{"compound": "osmium oxide tetrafluoride", "space_group": "P21/c, No. 14", "method": "HSE06", "calculated minimum vertical gap between the valence and conduction bands [eV]": 2.56, "bandgap calculated with spin–orbit coupling (SOC) [eV]": 2.61, "calculated minimum direct band gap with spin-orbit coupling [eV]": 2.61}
{"compound": "C17H17NO4Zn", "space_group": "C2", "method": "r²SCAN+rVV10", "density of states effective mass of holes [mₑ]": 3.5, "effective DOS Nv (T = 300 K) [cm⁻³]": 1.6e+20, "VB1–VB2 splitting [eV]": 0.26}
{"compound": "AsNbO4", "space_group": "P21, No. 4", "method": "r²SCAN", "E_form [eV atom⁻¹]": -2.17}
{"compound": "GeHPt2Pu", "space_group": "Cmcm, No. 63", "method": "r²SCAN", "occupation n_6d per Pu atom": 2.3, "Pu 6d-band center vs. EF (occupied states) [eV]": -3.69, "occupation n_5f per Pu atom": 5.4, "Pu 5f-band center vs. EF (occupied states) [eV]": -1.10, "occupation n_5d per Pt atom": 9.0, "Pt 5d-band center vs. EF (occupied states) [eV]": -3.79}
{"compound": "NaO4PbRb3", "space_group": "P21/c, No. 14", "method": "r²SCAN", "E_hull [meV atom⁻¹]": 0.0, "cohesive energy per atom [eV atom⁻¹]": 3.33, "calculated density [g/cc]": 4.84, "energy of formation including the spin-orbit interaction [eV atom⁻¹]": -1.369}
{"compound": "Ag3CuIn", "space_group": "P-1, No. 2", "method": "r²SCAN", "avg. Bader vol. (Cu) [Å³]": 13.5, "avg. Bader vol. (Ag) [Å³]": 17.9, "avg. Bader vol. (In) [Å³]": 18.0}
{"compound": "Pd2Ag2Bi", "space_group": "C2/m", "method": "r²SCAN", "E_form [eV atom⁻¹]": -0.10}
{"compound": "Co3La2Sn", "space_group": "R-3m, No. 166", "method": "r²SCAN", "lanthanum 5d density of states at the Fermi energy per eV per lanthanum atom": 0.68, "lanthanum 4f density of states at the Fermi energy per eV per lanthanum atom": 0.088, "cobalt 3d density of states at the Fermi energy per eV per cobalt atom": 0.63, "tin 5s density of states at the Fermi energy per eV per tin atom": 0.022, "tin 5p density of states at the Fermi energy per eV per tin atom": 0.37}